Simulation summary

At the CCSD(T)//ωB97X-D3(BJ) level, the addition reaction MoO2Cl2 + HI → MoO(OH)Cl2I in the gas phase (remark: not checked against measurements; its basis overbinds saddles with such heavy atoms, so the barrier is probably too low) shows an activation enthalpy at 298 K (from separated reactants, singlet path) of 67.4 kJ/mol. According to ωB97M-V//ωB97X-D3(BJ), the gas-phase oxygen transfer RuO4 + CO → RuO3 + CO2 (remark: this method missed its lab check on activation energies; spin-contaminated; a far lower saddle may exist) has an activation enthalpy at 298 K (from separated reactants, singlet path) of 107.7 kJ/mol. According to ωB97M(2)//PBE0-D3(BJ), the gas-phase reaction Zn(C2H5)(dmap) → ZnH(C2H5) + CH3N(CH3)CH2C(CH3)O (dmap: 1-dimethylamino-2-propoxide) (remark: the same calculation in ωB97M-V missed its lab check on main-group barriers; the saddle lies below the separated products) has an activation enthalpy at 298 K (one step) of 146.6 kJ/mol. According to PBE0-D3(BJ)//ωB97M-V, the gas-phase reaction Cu(iPr-amd)2 + H2O → Cu(OH)(iPr-amd) + HiPr-amd (iPr-amd: N,N'-diisopropylacetamidinato) (remark: not checked against measurements; the saddle lies below the separated products; the reactants first form a complex; the barrier from the reactants' complex may be much higher) has an activation enthalpy at 298 K (one step, from separated reactants) of -36.3 kJ/mol. According to ωB97M-V//PBE0-D3(BJ), the gas-phase reaction Cu(NMe2) → CuH + MeN=CH2 (remark: not checked against measurements) has an activation enthalpy at 298 K (one step) of 135.0 kJ/mol, a Gibbs energy of activation at 298 K and 1 bar (one step) of 134 kJ/mol, a Gibbs energy of activation at 500 K and 1 bar (one step) of 134 kJ/mol and a Gibbs energy of activation at 700 K and 1 bar (one step) of 134 kJ/mol. At the PBE0-D3(BJ) level, the gas-phase reaction Ni(CH2CHCH2)Cp → NiHCp + CH2CCH2 (remark: the same calculation in ωB97M-V missed its lab check on main-group barriers; the saddle lies below the separated products; a bond opens before this saddle, over an unknown barrier; the products need a change of spin) shows an activation enthalpy at 298 K (one step) of 143.5 kJ/mol and an activation entropy at 298 K and 1 bar (one step) of 12 J/(mol K). According to PBE0-D3(BJ)//ωB97X-D3(BJ), the gas-phase ligand-exchange reaction WCl6 + Al(C2H5)3 → W(C2H5)Cl5 + Al(C2H5)2Cl (remark: not checked against measurements) has an activation enthalpy at 298 K (from separated reactants, singlet path) of 49.6 kJ/mol. According to r²SCAN-D4//ωB97M-V, the gas-phase reaction RuCpEt(CO)2 + NH3 → RuEt(NH2)(CO)2 + CpH (remark: not checked against measurements; the saddle lies below the separated products; the barrier from the reactants' complex may be much higher) has an activation enthalpy at 298 K (one step, from separated reactants) of 134.9 kJ/mol.